Relaxed structures from a DFT study of interstitial O near the interface of ZrO2/SiO2 on Si(001)

They can include metastable forms and reference structures, such as a clean host or a free molecule. Learned potentials proposed many of the starting structures, and made any amorphous part.

A periodic cell (H4O131Si122Zr33), relaxed in HSE06:
290
Lattice="10.8885 0 0 0 10.8885 0 1.0815 -0.3679 38.1182" pbc="T T T"
O 2.837 2.741 0.175
O 8.296 8.134 0.23
Si 4.02 3.858 0.3
Si 9.447 9.277 0.283
Si 1.582 1.737 0.434
Si 1.987 7.061 0.39
Si 4.077 9.404 0.436
Si 7.185 6.986 0.511
Si 7.495 1.811 0.589
Si 9.158 3.588 0.633
Si 2.807 0.066 1.637
Si 0.224 8.157 1.558
Si 8.466 0.032 1.727
Si 5.655 2.792 1.67
Si 3.013 5.474 1.727
Si 8.286 5.4 1.815
Si 5.61 8.209 1.75
Si 0.083 2.773 1.863
Si 4.247 1.397 2.99
Si 9.761 6.812 3.009
Si 1.503 9.546 3.013
Si 7.007 9.593 3.049
Si 1.537 4.176 3.073
Si 4.319 6.82 3.137
Si 9.76 1.311 3.204
Si 6.9 4.122 3.171
Si 5.603 0.045 4.388
Si 8.324 2.724 4.445
Si 2.901 2.76 4.38
Si 0.19 5.506 4.444
Si 2.887 8.206 4.393
Si 8.375 8.19 4.368
Si 0.229 -0.035 4.504
Si 5.618 5.487 4.544
Si 1.575 1.398 5.79
Si 6.949 1.384 5.784
Si 4.218 4.104 5.807
Si 9.704 4.115 5.777
Si 1.539 6.865 5.787
Si 7.028 6.869 5.803
Si 9.7 9.518 5.8
Si 4.254 9.567 5.766
Si 8.325 0.018 7.113
Si 5.603 2.753 7.137
Si 11.071 2.753 7.133
Si 2.878 5.493 7.141
Si 5.627 8.217 7.139
Si 2.917 0.044 7.157
Si 8.365 5.487 7.153
Si 11.06 8.178 7.163
Si 4.273 1.407 8.522
Si 9.676 1.388 8.466
Si 1.526 4.141 8.498
Si 6.961 4.132 8.473
Si 4.257 6.839 8.493
Si 9.715 6.83 8.544
Si 1.53 9.556 8.49
Si 6.99 9.571 8.507
Si 11.011 0.002 9.816
Si 2.916 2.811 9.843
Si 8.317 2.772 9.813
Si 5.649 0.054 9.862
Si 5.613 5.478 9.856
Si 11.068 5.468 9.899
Si 2.901 8.207 9.851
Si 8.331 8.199 9.877
Si 1.507 1.404 11.062
Si 6.971 1.456 11.221
Si 9.651 4.107 11.204
Si 6.961 6.831 11.225
Si 1.542 6.859 11.237
Si 4.301 9.56 11.186
Si 4.27 4.154 11.271
Si 9.658 9.571 11.259
Si 2.898 0.099 12.383
Si 11.022 2.67 12.447
Si 8.281 0.087 12.593
Si 5.627 2.779 12.645
Si 8.305 5.472 12.591
Si 2.933 5.558 12.628
Si 5.631 8.197 12.607
Si 11.05 8.205 12.596
Si 1.502 4.059 13.717
Si 1.627 9.62 13.757
Si 9.749 1.329 13.94
Si 4.18 1.377 13.877
Si 6.986 4.124 14.045
Si 9.722 6.793 13.951
Si 6.838 9.718 13.977
Si 4.254 6.938 14.079
Si 2.563 2.535 15.081
Si 10.915 5.167 15.083
O 7.89 9.175 15.127
Si 0.52 0.177 15.198
Si 8.699 2.964 15.215
Si 3.258 8.801 15.214
Si 4.984 10.503 15.18
Si 5.863 5.774 15.351
O 1.502 1.414 15.619
Si 8.374 7.721 15.636
O 9.802 4.095 15.685
O 7.061 6.79 15.777
H 0.797 5.789 16.181
O 3.068 3.288 16.429
H 5.367 0.033 16.558
O 8.187 2.189 16.558
O 11.213 10.234 16.608
O 2.507 8.668 16.695
O 5.182 5.379 16.777
O 8.993 7.902 17.121
Si 1.315 9.359 17.572
Si 2.659 3.329 17.992
O 6.555 3.544 17.997
Si 7.924 2.687 18.074
O 1.144 3.91 18.158
Si 5.378 4.63 18.186
O 10.194 5.847 18.154
Si 9.915 7.42 18.35
O 11.311 8.227 18.301
O 2.747 1.851 18.611
O 9.304 3.417 18.551
O 3.894 4.157 18.659
O 2 10.25 18.733
Si 10.595 4.403 18.758
O 7.533 1.473 19.041
O 5.964 5.559 19.378
Si 2.12 0.736 19.578
O 9.133 7.681 19.765
O 0.629 1.257 19.98
O 6.728 10.062 20.071
Si 7.603 0.529 20.339
O 10.791 4.606 20.338
O 9.195 0.234 20.543
O 2.996 0.557 20.919
Si 6.407 5.178 20.892
Si 10.462 1.004 21.155
O 7.859 4.538 21.166
Si 9.253 7.958 21.356
Zr 6.024 8.784 21.385
O 5.317 4.142 21.531
O 6.391 6.636 21.61
O 7.131 1.189 21.73
O 10.391 8.948 21.746
O 3.287 5.742 21.785
Zr 9.744 4.425 21.932
O 10.067 2.369 22
O 4.181 8.212 21.989
O 7.888 8.53 22.124
O 2.887 3.134 22.248
O 9.383 6.556 22.209
Si 3.928 4.349 22.297
O 1.588 7.673 22.273
O 11.147 0.271 22.431
Si 3.055 7.168 22.494
O 5.444 10.246 22.677
Zr 3.168 1.02 22.837
O 11.309 4.772 23.266
Zr 0.744 9.216 23.251
Zr 7.603 6.608 23.443
O 2.644 9.945 23.388
Zr 6.622 0.841 23.625
O 4.912 1.905 23.678
O 1.65 1.806 23.853
O 3.891 4.564 23.953
O 6.494 4.993 23.965
Zr 10.476 1.526 24.069
O 8.451 1.978 24.124
O 8.88 4.848 24.061
O 3.379 7.185 24.16
O 5.915 7.591 24.176
Zr 1.886 3.815 24.281
Zr 4.479 9.187 24.253
Zr 10.451 6.014 24.847
O 11.497 7.819 24.803
O 8.749 7.428 24.901
O 10.676 10.603 24.861
O 6.266 10.145 25.005
Zr 5.058 5.908 25.125
O 3.747 0.297 25.22
Zr 7.54 3.599 25.17
O 11.034 3.048 25.378
O 6.604 1.669 25.64
O 1.404 5.465 25.58
Zr 4.562 2.173 25.834
O 2.745 3.007 26.022
O 5.617 3.994 26.083
Zr 2.17 7.296 26.159
O 3.737 8.746 26.156
O 6.727 6.256 26.473
O 8.632 9.752 26.648
O 3.781 6.008 26.658
O 9.814 5.99 26.727
Zr 6.842 -0.245 26.884
Zr 8.33 7.569 26.907
Zr 10.55 10.407 26.934
O 1.501 0.766 27.018
O 1.314 9.114 27.028
O 8.018 3.736 27.067
Zr 3.059 10.449 27.053
O 9.96 1.445 27.186
Zr 0.968 2.709 27.282
O 4.74 0.886 27.485
O 6.517 8.826 27.714
Zr 6.53 4.9 28.042
O 1.925 6.857 28.21
O 10.008 7.933 28.152
O 7.29 1.127 28.325
O 10.42 3.911 28.346
O 2.276 3.748 28.473
Zr 8.92 2.475 28.561
O 4.938 3.668 28.628
Zr 3.391 5.452 28.66
O 8.06 6.17 28.692
Zr 9.991 5.861 28.895
O 5.234 6.386 29.005
O 2.826 9.669 29.036
O 10.649 10.324 29.031
Zr 0.863 8.506 29.143
Zr 5.626 1.867 29.365
O 0.909 1.865 29.541
O 7.324 3.443 29.577
Zr 5.8 8.322 29.556
O 5.43 10.489 29.827
O 3.747 1.501 30.051
O 11.074 6.947 30.276
Zr 2.359 2.951 30.376
O 9.265 1.843 30.454
O 2.888 5.094 30.538
O 7.407 8.218 30.558
Zr 3.632 10.355 30.693
Zr 10.904 0.471 30.766
O 9.572 4.627 30.937
O 4.46 8.481 31.086
O 0.945 9.357 31.056
O 5.867 2.484 31.431
Zr 7.939 3.237 31.583
O 1.966 0.862 31.786
O 1.08 3.677 31.865
Si 7.73 8.409 32.127
O 3.536 3.387 32.237
Si 10.603 4.493 32.16
O 7.091 4.927 32.271
Zr 11.181 7.881 32.334
O 2.44 7.21 32.445
O 9.193 7.857 32.386
O 9.894 0.076 32.469
O 7.476 9.951 32.515
Si 4.847 2.592 32.697
Zr 2.541 5.18 32.652
O 7.842 1.705 32.821
O 11.255 5.82 32.791
O 6.54 7.584 32.947
O 3.216 9.842 32.888
Si 8.427 0.241 33.12
O 4.266 1.118 33.075
Si 2.756 0.478 33.174
O 4.762 5.948 33.164
Zr 4.089 7.962 33.164
O 9.8 3.601 33.286
Si 6.406 5.938 33.291
O 5.441 3.301 34.04
O 11.196 8.716 34.133
O 1.931 0.785 34.493
O 2.438 5.222 34.61
O 8.275 0.07 34.743
O 7.212 5.832 34.702
Si 10.004 3.439 34.939
O 3.427 7.623 35.015
O 11.524 2.881 35.291
O 9.27 7.458 35.445
O 3.495 2.522 35.528
O 8.809 2.505 35.453
O 9.646 4.906 35.505
Si 1.965 1.942 35.637
Si 5.118 2.785 35.566
Si 2.448 6.467 35.639
Si 10.757 8.14 35.567
O 6.214 1.57 35.709
Si 8.497 6.055 35.678
Si 7.825 1.247 35.753
O 11.835 6.997 35.933
O 5.433 3.787 36.815
O 10.796 9.222 36.806
O 1.874 1.246 37.097
O 2.87 5.899 37.101
O 7.861 6.005 37.17
O 8.154 0.797 37.258
H 5.799 9.613 37.343
H 10.718 3.638 37.419
O 4.07 7.909 38.084

A periodic cell (H4O131Si122Zr33, charge +1, net moment 1 μB), relaxed in HSE06:
290
Lattice="10.8885 0 0 0 10.8885 0 1.0815 -0.3679 38.1182" pbc="T T T"
O 2.834 2.749 0.202
Si 4.019 3.862 0.286
O 8.299 8.137 0.254
Si 9.449 9.28 0.267
Si 1.579 1.74 0.424
Si 1.991 7.06 0.37
Si 4.084 9.408 0.423
Si 7.188 6.985 0.499
Si 7.498 1.814 0.571
Si 9.164 3.593 0.619
Si 2.812 0.069 1.636
Si 0.228 8.158 1.559
Si 8.467 0.037 1.726
Si 5.659 2.794 1.671
Si 3.013 5.477 1.73
Si 5.612 8.211 1.75
Si 8.292 5.399 1.816
Si 0.08 2.775 1.865
Si 4.249 1.4 2.982
Si 9.764 6.814 3
Si 1.504 9.551 3.005
Si 7.011 9.594 3.04
Si 1.539 4.176 3.065
Si 4.318 6.825 3.13
Si 9.758 1.314 3.201
Si 6.901 4.125 3.166
Si 5.606 0.048 4.39
Si 2.903 2.761 4.385
Si 0.191 5.506 4.448
Si 2.887 8.211 4.398
Si 8.378 8.191 4.371
Si 0.229 -0.034 4.506
Si 8.324 2.729 4.453
Si 5.617 5.489 4.545
Si 1.574 1.399 5.787
Si 6.949 1.386 5.783
Si 4.219 4.107 5.805
Si 9.705 4.118 5.777
Si 1.54 6.866 5.784
Si 7.027 6.871 5.798
Si 9.702 9.519 5.797
Si 4.256 9.571 5.763
Si 8.326 0.019 7.12
Si 5.604 2.755 7.144
Si 11.073 2.755 7.141
Si 2.879 5.495 7.148
Si 5.628 8.219 7.145
Si 2.917 0.045 7.163
Si 8.364 5.49 7.159
Si 11.06 8.18 7.169
Si 4.272 1.409 8.523
Si 9.675 1.39 8.468
Si 1.526 4.143 8.501
Si 6.962 4.135 8.475
Si 4.258 6.842 8.495
Si 9.713 6.833 8.545
Si 1.532 9.556 8.491
Si 6.989 9.572 8.509
Si 11.01 0.002 9.824
Si 8.317 2.774 9.823
Si 5.648 0.056 9.87
Si 2.916 2.813 9.852
Si 5.614 5.479 9.866
Si 11.067 5.47 9.906
Si 2.901 8.209 9.86
Si 8.329 8.199 9.886
Si 1.508 1.402 11.064
Si 6.97 1.457 11.225
Si 9.651 4.109 11.208
Si 6.962 6.831 11.232
Si 1.542 6.859 11.24
Si 4.304 9.558 11.191
Si 4.271 4.155 11.277
Si 9.657 9.571 11.263
Si 2.897 0.1 12.394
Si 11.024 2.669 12.456
Si 8.278 0.087 12.6
Si 8.306 5.47 12.605
Si 2.932 5.558 12.635
Si 5.631 8.198 12.618
Si 11.048 8.202 12.605
Si 5.628 2.78 12.657
Si 1.502 4.061 13.721
Si 1.625 9.617 13.758
Si 9.748 1.327 13.94
Si 4.18 1.377 13.885
Si 9.723 6.793 13.962
Si 6.838 9.721 13.988
Si 6.984 4.125 14.054
Si 4.249 6.941 14.081
Si 2.562 2.538 15.091
Si 10.919 5.167 15.095
O 7.901 9.181 15.125
Si 0.519 0.173 15.21
Si 8.7 2.959 15.229
Si 3.254 8.804 15.226
Si 4.984 10.506 15.193
Si 5.858 5.779 15.364
O 1.499 1.413 15.611
Si 8.375 7.726 15.647
O 9.804 4.091 15.678
O 7.056 6.801 15.763
H 0.806 5.788 16.189
O 3.066 3.291 16.433
H 5.37 0.037 16.569
O 8.193 2.178 16.562
O 11.213 10.227 16.608
O 2.502 8.664 16.695
O 5.173 5.392 16.782
O 8.992 7.901 17.125
Si 1.313 9.355 17.586
Si 2.657 3.327 18.002
O 6.559 3.554 17.962
Si 7.921 2.688 18.08
O 10.191 5.842 18.142
O 1.143 3.911 18.154
Si 5.38 4.63 18.19
O 11.307 8.221 18.302
Si 9.912 7.412 18.36
O 9.304 3.416 18.544
O 2.745 1.845 18.605
O 3.897 4.153 18.659
O 2.003 10.25 18.732
Si 10.594 4.403 18.764
O 7.512 1.483 19.046
O 5.972 5.553 19.376
Si 2.122 0.736 19.585
O 9.126 7.673 19.765
O 0.631 1.257 19.978
O 6.727 10.061 20.065
Si 7.599 0.528 20.34
O 10.791 4.612 20.338
O 9.195 0.241 20.522
O 3.001 0.556 20.919
Si 6.411 5.177 20.896
Si 10.458 1.005 21.151
O 7.862 4.534 21.16
Si 9.252 7.958 21.358
Zr 6.023 8.787 21.389
O 5.318 4.141 21.528
O 6.396 6.638 21.607
O 7.134 1.184 21.732
O 10.395 8.947 21.73
O 3.289 5.74 21.781
Zr 9.742 4.425 21.939
O 10.065 2.371 21.993
O 4.182 8.209 21.985
O 7.89 8.534 22.125
O 2.89 3.131 22.245
O 9.381 6.557 22.208
Si 3.929 4.347 22.295
O 1.588 7.672 22.266
O 11.137 0.268 22.427
Si 3.055 7.166 22.49
O 5.439 10.249 22.677
Zr 3.172 1.019 22.843
Zr 0.744 9.213 23.244
O 11.31 4.773 23.263
Zr 7.603 6.611 23.446
O 2.641 9.943 23.384
Zr 6.622 0.839 23.628
O 4.915 1.907 23.68
O 1.648 1.805 23.847
O 3.891 4.563 23.95
O 6.495 4.994 23.963
Zr 10.474 1.524 24.067
O 8.45 1.978 24.121
O 8.881 4.847 24.056
O 3.378 7.183 24.156
O 5.913 7.592 24.172
Zr 1.886 3.814 24.278
Zr 4.476 9.185 24.25
Zr 10.451 6.013 24.846
O 11.497 7.817 24.797
O 8.75 7.428 24.901
O 10.676 10.601 24.858
O 6.262 10.144 25.004
Zr 5.057 5.908 25.122
O 3.743 0.299 25.213
Zr 7.54 3.599 25.168
O 11.033 3.048 25.373
O 6.605 1.668 25.641
O 1.404 5.464 25.578
Zr 4.562 2.175 25.833
O 2.744 3.006 26.018
O 5.617 3.994 26.081
Zr 2.168 7.296 26.155
O 3.735 8.745 26.152
O 6.726 6.255 26.47
O 8.631 9.751 26.645
O 3.78 6.008 26.656
O 9.812 5.987 26.726
Zr 6.84 -0.248 26.883
Zr 8.328 7.568 26.905
Zr 10.548 10.407 26.928
O 1.498 0.767 27.017
O 1.312 9.113 27.023
Zr 3.057 10.45 27.046
O 8.016 3.734 27.066
O 9.958 1.446 27.181
Zr 0.965 2.71 27.275
O 4.737 0.885 27.482
O 6.519 8.821 27.712
Zr 6.527 4.899 28.038
O 10.007 7.93 28.149
O 1.919 6.853 28.206
O 7.288 1.123 28.324
O 10.418 3.908 28.346
O 2.274 3.746 28.471
Zr 8.917 2.473 28.556
O 4.935 3.664 28.624
Zr 3.388 5.451 28.653
O 8.059 6.167 28.69
Zr 9.99 5.859 28.888
O 5.23 6.383 29.004
O 2.823 9.664 29.029
O 10.647 10.322 29.029
Zr 0.862 8.505 29.135
Zr 5.623 1.865 29.357
O 0.906 1.863 29.543
O 7.321 3.439 29.575
Zr 5.801 8.318 29.551
O 5.425 10.48 29.821
O 3.747 1.497 30.054
O 11.069 6.949 30.277
Zr 2.358 2.947 30.371
O 9.259 1.84 30.454
O 2.883 5.095 30.536
O 7.408 8.217 30.557
Zr 3.627 10.349 30.684
Zr 10.901 0.469 30.76
O 9.569 4.621 30.941
O 4.459 8.476 31.087
O 0.949 9.356 31.052
O 5.869 2.475 31.431
Zr 7.937 3.231 31.574
O 1.965 0.86 31.788
O 1.082 3.675 31.866
Si 7.728 8.41 32.125
O 3.538 3.387 32.235
Si 10.604 4.489 32.159
O 7.093 4.922 32.274
Zr 11.178 7.877 32.315
O 2.438 7.209 32.444
O 9.191 7.859 32.394
O 9.895 0.071 32.469
O 7.472 9.951 32.517
Zr 2.54 5.18 32.639
Si 4.847 2.59 32.691
O 7.846 1.708 32.833
O 11.253 5.818 32.79
O 6.539 7.582 32.947
O 3.22 9.841 32.89
Si 8.427 0.24 33.115
O 4.264 1.124 33.092
Si 2.757 0.476 33.171
O 4.761 5.946 33.164
Zr 4.091 7.962 33.151
O 9.806 3.598 33.292
Si 6.405 5.937 33.285
O 5.441 3.303 34.038
O 11.206 8.707 34.129
O 1.933 0.784 34.495
O 2.433 5.216 34.608
O 8.278 0.066 34.743
O 7.212 5.832 34.703
Si 10.006 3.438 34.936
O 3.43 7.623 35.017
O 11.524 2.881 35.305
O 3.497 2.521 35.547
O 8.817 2.504 35.47
O 9.648 4.902 35.514
O 9.275 7.456 35.457
Si 1.966 1.942 35.63
Si 5.119 2.783 35.554
Si 2.451 6.466 35.623
Si 10.765 8.134 35.555
Si 7.827 1.246 35.742
O 6.216 1.573 35.717
Si 8.499 6.052 35.667
O 11.843 7 35.954
O 5.432 3.786 36.813
O 10.795 9.221 36.802
O 1.873 1.247 37.099
O 2.878 5.895 37.094
O 7.864 6.004 37.168
O 8.148 0.791 37.257
H 5.807 9.614 37.332
H 10.741 3.658 37.419
O 4.074 7.912 38.094

A periodic cell (H4O130Si122Zr33), relaxed in r2SCAN:
289
Lattice="10.8885 0 0 0 10.8885 0 1.0815 -0.3679 38.1182" pbc="T T T"
O 2.874 2.752 0.161
O 8.336 8.134 0.221
Si 4.055 3.876 0.298
Si 9.479 9.291 0.289
Si 1.612 1.754 0.436
Si 2.022 7.067 0.401
Si 4.12 9.406 0.441
Si 7.219 6.992 0.52
Si 7.532 1.822 0.587
Si 9.204 3.604 0.627
Si 2.847 0.075 1.638
Si 0.263 8.172 1.569
Si 8.505 0.047 1.739
Si 5.696 2.807 1.673
Si 3.055 5.485 1.742
Si 8.331 5.41 1.823
Si 5.654 8.22 1.768
Si 0.125 2.789 1.875
Si 4.293 1.405 3.001
Si 9.806 6.821 3.028
Si 1.551 9.557 3.027
Si 1.585 4.183 3.095
Si 7.054 9.602 3.073
Si 9.806 1.323 3.22
Si 6.948 4.129 3.186
Si 4.365 6.829 3.156
Si 5.651 0.057 4.413
Si 2.952 2.767 4.406
Si 2.936 8.217 4.417
Si 8.426 8.199 4.399
Si 0.279 -0.022 4.523
Si 8.373 2.735 4.471
Si 0.241 5.517 4.47
Si 5.671 5.497 4.566
Si 1.629 1.403 5.822
Si 7.004 1.393 5.815
Si 4.274 4.112 5.835
Si 9.758 4.121 5.809
Si 1.594 6.874 5.817
Si 7.081 6.871 5.839
Si 9.759 9.53 5.83
Si 4.307 9.573 5.797
Si 2.973 0.05 7.196
Si 8.384 0.029 7.151
Si 0.239 2.759 7.172
Si 5.663 2.765 7.174
Si 2.938 5.504 7.176
Si 8.423 5.489 7.197
Si 0.232 8.19 7.2
Si 5.683 8.225 7.178
Si 9.737 1.394 8.518
Si 1.586 4.15 8.535
Si 7.024 4.13 8.531
Si 4.319 6.843 8.543
Si 1.595 9.558 8.543
Si 7.053 9.579 8.547
Si 4.337 1.415 8.559
Si 9.777 6.841 8.583
Si 11.071 0.001 9.872
Si 5.716 0.063 9.906
Si 2.984 2.823 9.879
Si 8.376 2.766 9.885
Si 5.685 5.489 9.915
Si 11.134 5.482 9.942
Si 2.973 8.212 9.915
Si 8.393 8.206 9.924
Si 1.58 1.412 11.097
Si 4.389 9.569 11.246
Si 7.038 1.429 11.305
Si 9.709 4.136 11.253
Si 4.343 4.154 11.322
Si 1.612 6.857 11.3
Si 7.032 6.85 11.295
Si 9.721 9.56 11.325
Si 2.979 0.113 12.422
Si 11.093 2.692 12.464
Si 8.337 0.039 12.699
Si 5.7 2.783 12.709
Si 8.379 5.504 12.674
Si 3.023 5.564 12.69
Si 5.732 8.231 12.701
Si 11.11 8.191 12.67
Si 1.576 4.059 13.748
Si 1.695 9.633 13.778
Si 4.267 1.365 13.939
Si 9.808 1.358 13.942
Si 7.046 4.152 14.108
Si 9.787 6.81 14.085
Si 4.346 6.966 14.145
Si 6.955 9.675 14.189
Si 2.624 2.523 15.106
Si 11.004 5.147 15.143
Si 0.557 0.201 15.179
Si 8.76 2.968 15.241
Si 3.289 8.808 15.271
Si 5.044 10.5 15.291
Si 5.938 5.795 15.445
O 7.944 9.108 15.406
O 1.561 1.403 15.653
O 9.895 4.058 15.745
Si 8.503 7.657 15.936
O 7.183 6.69 16.041
H 0.913 5.753 16.233
O 3.09 3.293 16.457
O 8.199 2.17 16.554
O 11.158 10.251 16.565
H 5.358 0.066 16.676
O 2.458 8.655 16.71
O 5.092 5.39 16.782
Si 1.219 9.336 17.535
O 6.514 3.561 17.923
Si 2.611 3.308 18.002
O 10.04 5.818 18.023
Si 7.871 2.687 18.053
O 1.089 3.901 18.123
Si 9.698 7.408 18.122
O 11.12 8.202 18.13
Si 5.314 4.615 18.177
O 2.673 1.811 18.588
O 9.25 3.39 18.576
O 3.848 4.123 18.698
Si 10.526 4.418 18.693
O 1.869 10.196 18.741
O 7.413 1.483 19.005
O 5.918 5.554 19.35
Si 2.035 0.699 19.558
O 8.956 7.693 19.59
O 11.447 1.256 19.957
O 6.626 10.069 20.013
Si 7.514 0.528 20.291
O 10.763 4.697 20.259
O 9.109 0.231 20.458
O 2.92 0.508 20.894
Si 6.374 5.172 20.858
Si 10.364 0.998 21.106
O 7.826 4.526 21.107
Si 9.19 7.969 21.189
Zr 5.96 8.793 21.355
O 5.302 4.116 21.502
O 10.397 8.908 21.52
O 6.35 6.639 21.567
O 7.071 1.183 21.694
O 3.268 5.714 21.737
O 10.006 2.379 21.939
Zr 9.724 4.441 21.861
O 4.109 8.203 21.949
O 7.863 8.575 22.03
O 9.318 6.578 22.076
O 2.866 3.101 22.202
O 1.524 7.606 22.234
Si 3.908 4.32 22.259
O 10.991 0.23 22.395
Si 3.004 7.132 22.452
O 5.317 10.293 22.63
Zr 3.161 0.981 22.81
O 11.303 4.789 23.2
Zr 11.541 9.171 23.154
Zr 7.59 6.624 23.376
O 2.54 9.913 23.353
Zr 6.581 0.836 23.601
O 4.894 1.94 23.666
O 1.6 1.765 23.795
O 3.863 4.546 23.916
O 6.471 5.001 23.916
Zr 10.421 1.498 24.039
O 8.862 4.855 23.99
O 8.405 1.977 24.077
O 3.334 7.159 24.12
O 5.881 7.608 24.103
Zr 1.85 3.788 24.216
Zr 4.415 9.173 24.208
Zr 10.427 5.99 24.822
O 11.457 7.8 24.757
O 10.627 10.568 24.832
O 8.727 7.441 24.85
O 6.235 10.125 24.953
Zr 7.521 3.603 25.129
Zr 5.029 5.917 25.077
O 3.713 0.284 25.151
O 10.984 3.06 25.326
O 6.587 1.656 25.634
O 1.381 5.435 25.559
Zr 4.539 2.188 25.815
O 2.706 2.993 25.981
O 5.593 3.995 26.043
Zr 2.131 7.28 26.122
O 3.719 8.722 26.124
O 6.699 6.257 26.433
O 3.759 5.997 26.631
O 8.585 9.751 26.612
O 9.776 5.98 26.702
Zr 6.786 -0.245 26.852
Zr 8.294 7.576 26.87
Zr 10.508 10.384 26.906
O 1.469 0.763 26.991
O 8.001 3.731 27.036
O 1.287 9.102 26.993
Zr 3.032 10.439 27.01
O 9.923 1.441 27.139
Zr 0.936 2.716 27.238
O 4.714 0.856 27.453
O 6.472 8.812 27.687
Zr 6.501 4.894 28.017
O 9.982 7.953 28.114
O 1.863 6.828 28.182
O 7.272 1.108 28.314
O 10.398 3.914 28.325
O 2.256 3.735 28.445
Zr 8.9 2.465 28.545
O 4.908 3.641 28.587
Zr 3.358 5.448 28.636
O 8.028 6.178 28.677
Zr 9.967 5.867 28.882
O 5.21 6.373 28.993
O 2.821 9.638 28.992
O 10.619 10.327 29.027
Zr 0.849 8.511 29.124
Zr 5.607 1.847 29.361
O 0.871 1.868 29.524
Zr 5.78 8.316 29.546
O 7.305 3.449 29.559
O 5.406 10.487 29.83
O 3.712 1.487 30.031
O 11.042 6.971 30.275
Zr 2.332 2.95 30.368
O 9.237 1.842 30.458
O 2.855 5.102 30.528
O 7.398 8.214 30.555
Zr 3.578 10.337 30.682
Zr 10.886 0.477 30.766
O 9.56 4.642 30.919
O 0.992 9.376 31.044
O 4.432 8.469 31.084
O 5.85 2.482 31.422
Zr 7.925 3.24 31.579
O 1.95 0.887 31.794
O 1.055 3.676 31.872
Si 7.71 8.414 32.129
O 3.528 3.388 32.235
Si 10.582 4.508 32.153
O 7.076 4.943 32.26
Zr 11.177 7.903 32.335
O 9.177 7.87 32.402
O 9.875 0.057 32.476
O 2.425 7.217 32.451
O 7.444 9.957 32.515
Si 4.842 2.595 32.7
Zr 2.53 5.182 32.661
O 7.823 1.708 32.834
O 11.231 5.834 32.796
O 3.188 9.848 32.895
O 6.518 7.589 32.953
Si 8.405 0.239 33.127
O 4.262 1.123 33.09
Si 2.745 0.492 33.18
O 4.743 5.94 33.177
Zr 4.083 7.974 33.178
O 9.768 3.614 33.276
Si 6.391 5.94 33.297
O 5.452 3.312 34.035
O 11.207 8.732 34.143
O 1.927 0.796 34.506
O 2.416 5.216 34.628
O 7.207 5.834 34.706
O 8.264 0.069 34.752
Si 9.992 3.453 34.93
O 3.408 7.623 35.031
O 11.516 2.896 35.276
O 9.26 7.481 35.445
O 8.798 2.52 35.455
O 3.495 2.554 35.524
O 9.652 4.924 35.498
Si 1.964 1.967 35.639
Si 5.123 2.806 35.567
Si 10.754 8.154 35.575
O 6.208 1.578 35.724
Si 8.497 6.069 35.679
Si 2.431 6.464 35.658
Si 7.821 1.253 35.761
O 11.817 6.995 35.953
O 5.452 3.818 36.808
O 10.811 9.245 36.808
O 1.881 1.279 37.106
O 2.871 5.898 37.118
O 7.873 6.013 37.18
O 8.171 0.798 37.263
H 5.85 9.61 37.348
H 10.772 3.663 37.418
O 4.12 7.901 38.079
